First-principles data

1. Ca2Ir2Zn3Sn in Cm, no. 8: DFT (r2SCAN) nearest neighbours (Ir–Zn) 2.52 Å, nearest neighbours (Ir–Sn) 2.66 Å, nearest neighbours (Ca–Ir) 2.92 Å
2. La6RuPdPt2 in R3, no. 146: DFT (r2SCAN) nearest neighbours (La–Ru) 2.87 Å, nearest neighbours (La–Pt) 2.95 Å, nearest neighbours (La–Pd) 3.00 Å
3. Tl5Br6 in C2/m, no. 12: r²SCAN+rVV10 nearest neighbours (Tl–Br) 3.02 Å
4. Rb2TlBi in P2_1/m, no. 11: r²SCAN+rVV10 nearest neighbours (Tl–Bi) 3.08 Å, nearest neighbours (Rb–Tl) 3.75 Å